Computed values

Nb$_{2}$AuC in R-3m, No. 166, +1% biaxial strain in the (10-10) plane / MACE-MPA-0 (machine-learned potential) / lowest zone-center optical phonon frequency (negative if imaginary): 64.75 1/cm
ZnInAlS$_{4}$ in I-4, No. 82, +3% biaxial strain in the (100) plane, other dimensions held / r2SCAN meta-GGA / lowest zone-center optical phonon frequency (negative if imaginary): 88.36 1/cm / orientationally averaged electronic relative permittivity ε$_{r}$,∞: 4.978 / polarization-averaged long-wavelength refractive index: 2.231
Rb$_{2}$CaCd$_{2}$Te$_{4}$ in C2/m, No. 12 / DFT (PBEsol) / lowest zone-center optical phonon frequency (negative if imaginary): 39.73 1/cm / orientationally averaged electronic relative permittivity ε$_{r}$,∞: 6.208 / polarization-averaged long-wavelength refractive index: 2.492
HfSc$_{3}$In$_{4}$ in I4/mmm, No. 139 / HSE06 hybrid DFT / lowest zone-center optical phonon frequency (negative if imaginary): 64.14 1/cm